{"compound": "Fe5CoAl3Si3", "space_group": "Imm2, no. 44", "method": "LDA", "remark": "doubtful: it includes the strain energy of another functional's geometry", "mixing enthalpy with respect to Fm-3m Co2AlSi and Fm-3m Fe2AlSi [meV per atom]": -22.53}